compound	symmetry	system	method	result
Cu3MgGeTc3O12	#146	-	r2SCAN+U	mass density 6.27 g/cm³; decomposition energy ΔE_d (compound minus competing phases) 85 meV/atom
Zr2Hf2CN3	#166	(01-15) facet	r2SCAN	surface energy 2.02 J m-2
Co2LiCsSi4O10F2	#12	-	r2SCAN+U+rVV10	heat of formation -2.77 eV atom⁻¹
ZrCuNS	#31	-	r2SCAN	heat of formation -1.26 eV atom⁻¹